First-principles data

r²SCAN gives a Si_Al-C_Al pair in α-Al2O3 (#167) (charge +2, atom: C with 3 O at 1.30 Å, part of the defect) a ground-state q_Bader(C) of 2.31 e.

r2SCAN on r2SCAN+rVV10 geometries gives a C atom (in C4F3; bonded to F and C, and to Si of the surface) of reacted hexafluorobutadiene (split into C4F3 (on Si and Ti) and 3 × F (on Ti)) on bare (001) surface of C54-TiSi2 (adsorbed at an areal density of 0.64/nm²) (remark: the thin slab distorts; the surface is metastable, as it has a lower form; other products may be lower) a ground-state partial charge on C from Bader analysis of -0.15 e, a final-state partial charge on C from Bader analysis, including the charge of the core hole of -0.79 e and an adsorbate Bader electron gain in the core-hole state (overstates charge transfer) of 0.82.

r2SCAN on r2SCAN+rVV10 geometries predicts that a C atom (in C6H15InN; bonded to 2 H, C and In) of reacted (3-dimethylaminopropyl)dimethylindium (split into C6H15InN (on Cu) and CH3 (on Cu)) on adsorbate-free Cu(111) (adsorbed at an areal density of 1.14/nm²) (remark: other products may be lower) has a ground-state partial charge on C from Bader analysis of -0.28 e, a final-state partial charge on C from Bader analysis, including the charge of the core hole of -1.12 e and an adsorbate Bader electron gain in the core-hole state (overstates charge transfer) of 0.72.

r2SCAN on r2SCAN+rVV10 geometries gives a C atom (bonded to 3 H and C; one of 4 alike) of intact adsorbed SiH3(NiPr2) on surface of dried amorphous SiO2, with exposed Si atoms under strain and 1.4 free OH per square nanometre (adsorbed at an areal density of 0.69/nm²) (remark: one small patch, and a learned potential made the glass; the surface is metastable, as it has a lower form; at best metastable, as a reacted form is lower) a ground-state partial charge on C from Bader analysis of -0.01 e, a final-state partial charge on C from Bader analysis, including the charge of the core hole of -1.15 e, an adsorbate Bader electron gain in the core-hole state (overstates charge transfer) of 0.07 and a peak-to-peak variation of the initial-state carbon 1s shift among like atoms of 0.35 eV.

r2SCAN on r2SCAN+rVV10 geometries gives a C atom (in C4F5; bonded to 2 C, and to Si of the surface) of reacted hexafluorobutadiene (split into C4F5 (on Si) and F (on Si)) on Si(100)-(2×1) with the dangling bond of every dimer atom saturated by one H (adsorbed at an areal density of 0.85/nm²) (remark: other products may be lower) a ground-state partial charge on C from Bader analysis of -0.24 e, a final-state partial charge on C from Bader analysis, including the charge of the core hole of -1.36 e and an adsorbate Bader electron gain in the core-hole state (overstates charge transfer) of 0.27.

r2SCAN on r2SCAN+rVV10 geometries predicts that a C atom (in C5H7O2; bonded to H and 2 C) of reacted acetylacetone (enol) (split into C5H7O2 (on Mg) and H (on O)) on clean MgO(100) (adsorbed at an areal density of 0.71/nm²) (remark: other products may be lower) has a ground-state partial charge on C from Bader analysis of 0.16 e, a final-state partial charge on C from Bader analysis, including the charge of the core hole of -1.26 e and an adsorbate Bader electron gain in the core-hole state (overstates charge transfer) of 0.08.

r2SCAN on r2SCAN+rVV10 geometries gives a C atom (bonded to O and Ru, and to 3 Mo of the surface; one of 3 alike) of intact adsorbed tricarbonyl(2,3-dimethylbutadiene)ruthenium on adsorbate-free Mo(110) (adsorbed at an areal density of 0.89/nm²) (remark: at best metastable, as a reacted form is lower) a ground-state partial charge on C from Bader analysis of -0.09 e, a final-state partial charge on C from Bader analysis, including the charge of the core hole of -0.64 e, an adsorbate Bader electron gain in the core-hole state (overstates charge transfer) of 1.03 and a peak-to-peak variation of the initial-state carbon 1s shift among like atoms of 0.16 eV.

r2SCAN on r2SCAN+rVV10 geometries gives a C atom (bonded to 3 H and Si; one of 3 alike) of intact adsorbed SiMe3Cl on Ir(111) surface with a 1/4 ML (2×2) oxygen overlayer in fcc hollow sites (adsorbed at an areal density of 0.98/nm²) (remark: at best metastable, as a reacted form is lower; the hole is probably overscreened in this small cell) a final-state partial charge on C from Bader analysis, including the charge of the core hole of -1.42 e and an adsorbate Bader electron gain in the core-hole state (overstates charge transfer) of 0.25.

r2SCAN on r2SCAN+rVV10 geometries predicts that a C atom (bonded to 3 H and N; one of 6 alike) of gaseous (cyclopentadienyl)tris(dimethylamido)hafnium (HfCp(NMe2)3) (molecule in isolation) has a ground-state partial charge on C from Bader analysis of 0.41 e, a final-state partial charge on C from Bader analysis, including the charge of the core hole of -0.76 e and a peak-to-peak variation of the initial-state carbon 1s shift among like atoms of 0.30 eV.

r2SCAN on r2SCAN+rVV10 geometries predicts that a C atom (in C2H5Zn; bonded to 3 H and C) of reacted ZnEt2 (split into C2H5Zn (on Ru) and C2H5 (on Ru)) on clean RuAl(110) (adsorbed at an areal density of 1.00/nm²) (remark: other products may be lower) has a ground-state partial charge on C from Bader analysis of 0.06 e.

r2SCAN on r2SCAN+rVV10 geometries predicts that a C atom (bonded to H and 2 C; one of 5 alike) of intact adsorbed benzaldehyde on (111)-oriented TiN with O on every N site of the next growth layer and H attached to one of every three such O atoms (adsorbed at an areal density of 1.08/nm²) (remark: an idealized termination; a bond of the surface opens) has a ground-state partial charge on C from Bader analysis of -0.12 e, a final-state partial charge on C from Bader analysis, including the charge of the core hole of -1.25 e, an adsorbate Bader electron gain in the core-hole state (overstates charge transfer) of 0.67 and a peak-to-peak variation of the initial-state carbon 1s shift among like atoms of 0.23 eV.

r2SCAN on r2SCAN+rVV10 geometries gives a C atom (in C9H9O3Ru; bonded to 2 H, C and Ru; C-C 1.42 Å, C-Ru 2.25 Å) of the adsorbed product of the step Ru(dmbd)(CO)3 → C9H9O3Ru* + H* (Ru(dmbd)(CO)3 dissociates at a C-H bond of one of the diene's methyls; dmbd = 2,3-dimethylbutadiene) on Ru(0001), with a quarter layer of O in hcp hollows (2×2) (coverage 0.99 per nm²) (remark: the product may have lower forms) a ground-state partial charge on C from Bader analysis of -0.11 e, a final-state partial charge on C from Bader analysis, including the charge of the core hole of -1.18 e and an adsorbate Bader electron gain in the core-hole state (overstates charge transfer) of 0.89.

r2SCAN on r2SCAN+rVV10 geometries gives a C atom (bonded to H and 2 C, and to Ta of the surface) of intact adsorbed acetylacetone (enol) on bare, distorted (100) surface of cubic TaN (adsorbed at an areal density of 0.65/nm²) (remark: the thin slab distorts; the surface is metastable, as it has a lower form; at best metastable, as a reacted form is lower) a ground-state partial charge on C from Bader analysis of -0.22 e, a final-state partial charge on C from Bader analysis, including the charge of the core hole of -1.27 e and an adsorbate Bader electron gain in the core-hole state (overstates charge transfer) of 0.65.

r2SCAN on r2SCAN+rVV10 geometries gives a C atom (bonded to H, 2 C and Ru; C-C 1.41 to 1.43 Å, C-Ru 2.28 Å; one of 3 alike) of intact adsorbed Ru(EtCp)2 on adsorbate-free Rh(111) (adsorbed at an areal density of 1.01/nm²) (remark: partly dissociated, with a bond stretched by over 18%) a ground-state partial charge on C from Bader analysis of -0.10 e, a final-state partial charge on C from Bader analysis, including the charge of the core hole of -1.25 e, an adsorbate Bader electron gain in the core-hole state (overstates charge transfer) of 0.84 and a peak-to-peak variation of the initial-state carbon 1s shift among like atoms of 0.16 eV.

r2SCAN on r2SCAN+rVV10 geometries predicts that a C atom (bonded to 3 H and C; one of 3 alike) of intact adsorbed AlEt3 on clean NiAl(110) (adsorbed at an areal density of 1.08/nm²) (remark: the hole is probably overscreened in this small cell; a charge-transfer final state, so the main line may lie higher) has a final-state partial charge on C from Bader analysis, including the charge of the core hole of -1.05 e and an adsorbate Bader electron gain in the core-hole state (overstates charge transfer) of 0.51.

r2SCAN on r2SCAN+rVV10 geometries gives a C atom (bonded to 3 H and C) of intact adsorbed SiMe3(OEt) on hydroxylated m-HfO2(-111) with terminal and bridging OH coverages of 2.3 and 2.3 nm⁻² (adsorbed at an areal density of 0.76/nm²) a ground-state partial charge on C from Bader analysis of 0.03 e, a final-state partial charge on C from Bader analysis, including the charge of the core hole of -1.09 e and an adsorbate Bader electron gain in the core-hole state (overstates charge transfer) of 0.08.